Simulation summary

SiO2 on Si(110), Si atom (bonded to 3 Si at 2.36 to 2.49 Å; 2.1 Å from the defect's centre; 7.0 Å into the Si from the interface) at a Si vacancy (charge 0; 6.7 Å into the Si from the interface) in a stack
functional: HSE06
remark: one small model of the interface
net charge on Si from ground-state IAO population analysis: -0.02 e